Calculated properties

r2SCAN run on CuSnF7 (copper tin fluoride) (Imma) finished: mass loss as F2 in the first decomposition step = 6.0 %